First-principles data

At the N12 level, the Mg-Ti-Rh-Zn compound MgTiRh4Zn2 in I-4m2 (remark: doubtful: it includes the strain energy of another functional's geometry) shows an E − E(P4/mmm order, 100% unlike pairs) of 11.45 meV atom⁻¹.

At the optB88-vdW level, ordered Hf0.5Ti0.5Ir2Zn in I-4m2 (remark: doubtful: it includes the strain energy of another functional's geometry) shows an E − E(P4/mmm order, 100% unlike pairs) of 81.09 meV atom⁻¹.